When solid Li2(hmds)2(C5H10O)2 (C5H10O has SMILES C1CCOCC1) (molecular crystal, space group P21/c, 4 formula units per primitive cell) is calculated with rev-vdW-DF2, the Li-O bond length (avg.) is 1.939 Å, the mean Li···Li distance of bridged pairs is 2.440 Å, the Li-N bond length (avg.) is 2.021 Å, the shortest intermolecular hydrogen–hydrogen contact distance is 2.17 Å, the shortest intermolecular C···H distance is 2.78 Å and the shortest intermolecular carbon–carbon contact distance is 3.57 Å.